Simulation summary

Task: estimate the LAK on r²SCAN geometries result for a Ga atom (with a share of the trapped electrons; neighbours O at 1.90, 1.93 and 1.96 Å; nearest metal Ga at 2.43 Å; 1.86 Å from the defect) at an O vacancy holding one H (charge -1; as H on metal; the missing O was bonded to 3 Ga; nearest metals Ga at 1.9 Å, Ga at 1.9 Å, Ga at 2.0 Å, Ga at 2.6 Å and Ga at 3.2 Å) in amorphous form of Ga2O3 (remark: such values missed their lab check; a learned potential made the glass; metals trap two of the electrons).
Answer: ⁷¹Ga C_Q -34.3 MHz and quadrupole asymmetry parameter η 0.35

Q: What does LAK on r²SCAN geometries give for an O atom (bonded to 3 In; 3.76 Å from the defect) at an O vacancy (charge +2; the missing O was bonded to 3 In; nearest metals In at 2.4 Å, In at 2.5 Å, Zn at 2.8 Å, In at 3.2 Å and In at 3.4 Å) in amorphous In-Zn oxide (In:Zn = 2:1) (remark: such values missed their lab check; a learned potential made the glass)?
A: The ¹⁷O quadrupolar coupling constant C_Q is 4.11 MHz.

Task: estimate the DFT-r2SCAN result for B on the Ga site paired with Li on the Ga site in GaN (net spin 1 μB at charge -1 and 0 μB at charge -2) (remark: this method missed its lab check).
Answer: (-/2-) charge transition level above the VBM 0.88 eV and (-/2-) charge transition level below the CBM 1.48 eV

Q: What does a mean-field microkinetic model on RPBE//rev-vdW-DF2 (worse than guessing on published processes) give for thermal ALD of Ru on Ru(10-15) using Ru(tmm)(CO)3 and H2O (doses: 10 Pa for 2 s then 100 Pa for 10 s, with 5 s purges, tmm: trimethylenemethane) (remark: this model missed its lab check; every site acts as a step edge in the model; the precursor already loosens a ligand as it lands; the model has no sink for the precursor's carbon, so any that stays limits growth; no growth of Ru, with solid C favoured; that may be false, as this functional puts deposition too far uphill)?
A: The net Ru gain per ALD cycle at a substrate temperature of 200 °C is 0.0061 atoms/nm².